Simulation summary

At the r²SCAN+rVV10 level, a lone cobalt (Co) atom on free-standing pristine monolayer h-BN, lattice stretched 4% in both in-plane directions (remark: not checked against measurements; assumes that the spin changes freely) shows a trans-sheet penetration energy barrier measured from the as-landed position of 3.83 eV.

At the r²SCAN+rVV10 level, Sc-substituted wurtzite AlN (50% of all cation sites) with neighboring c-plane cation layers filled one by one (σ = 0, Al$_{24}$Sc$_{24}$N$_{48}$ cell, uniform +P → layered hexagonal → −P switching) (remark: not checked against measurements) shows a ferroelectric switching barrier of 35.7 meV per formula unit and an energy of the switched state relative to the initial state, with the dopant sites unchanged of 0.0 meV per formula unit.

At the HSE06 on r²SCAN+rVV10 geometries level, a freestanding Hf$_{0.5}$Zr$_{0.5}$O$_2$ membrane with (001) faces and 8 cation layers, derived from the polar oIII polymorph (Pca2_1) (unpassivated surfaces, lateral cell optimized, polar direction c, Hf and Zr ordered in alternate layers, areas and face polarities refer to the film as cut) (remark: not checked against measurements; the film left that phase as it relaxed, and what it became depends on the search) shows a slab energy in excess of the bulk crystal divided by the total area of both surfaces of 0.841 J/m^2, an energy difference E − E$_m$ (m: bulk monoclinic P21/c phase) of 240.6 meV per cation and an E$_{vac}$(P+ face) − E$_{vac}$(P− face) of 0.01 eV.

According to r²SCAN-D4//PBE0-D3(BJ), the gas-phase reaction AlCl2(NEt2) → AlCl2(NHEt) + C2H4 (remark: not checked against measurements) has an enthalpy change of the reaction at 298 K of 75.9 kJ/mol.

At the r²SCAN level, the polar Pca2₁ phase of Hf$_{0.5}$Zr$_{0.5}$O$_2$ with 12.5 cat.% Y and 12.5 cat.% Nb (zero stress, single Hf$_{12}$Zr$_{12}$Y$_4$Nb$_4$O$_{64}$ SQS, homogeneous polarization switching via Pbcm, O ions crossing the cation planes) (remark: not checked against measurements) shows a ferroelectric switching barrier of 138.9 meV per formula unit, an energy of the switched state relative to the initial state, with the dopant sites unchanged of 0.8 meV per formula unit and a ½ΔP on switching, c-axis component of 69.1 μC/cm².

According to r²SCAN+rVV10, the oxygen vacancy near the interface of a HfO$_2$/SiO$_2$ bilayer on (001)-oriented Si$_{0.75}$Ge$_{0.25}$ strained to the lattice parameter of Si (0.3 Å into the Si0.75Ge0.25 from interface 1, the upper (001) face of Si0.75Ge0.25 against SiO2, total charge 0, reaction: Si-Si + HF → Si-F + H-Si) (remark: one path at one site in one model; not checked against measurements) has a forward energy barrier of 1.17 eV, a reverse activation energy of 1.67 eV and a total-energy change from initial to final state of -0.51 eV.

According to HSE06, the point defect $\mathrm{Pt_{i}}$ in alpha-quartz SiO$_2$ (charge -1, spin 1/2, about C1 symmetry, nucleus: Pt with 1 Si at 2.20 Å and 2 O at 2.34 to 2.35 Å, part of the defect and with the most spin) (remark: this charge is never the stable one) has an integrated spin magnetization in the atom's Voronoi volume of 0.540 electrons, a spin-up minus spin-down s occupation in the atom's PAW sphere of 0.129 electrons, a p-orbital spin population in the atom's PAW sphere of 0.005 electrons and an integrated d spin density inside the atomic PAW sphere of 0.247 electrons.

According to ωB97X-V, the WOCl$_4$ + AlH$_3$ → WH(O)Cl$_3$ + AlH$_2$Cl TS (ligand exchange, gas phase) (singlet pathway, elementary step 2 of 2) has a W–Cl distance (bond broken in the reaction) of 2.61 angstrom, a Mayer bond order for the tungsten–chlorine bond that undergoes cleavage in the reaction of 0.45, an Al–H distance (bond broken in the reaction) of 1.92 angstrom, a Mayer bond order for the aluminum–hydrogen bond that undergoes cleavage in the reaction of 0.23, a distance between the W and H atoms that become bonded in the reaction of 1.76 angstrom and a MBO of the W–H bond that forms in the reaction of 0.67.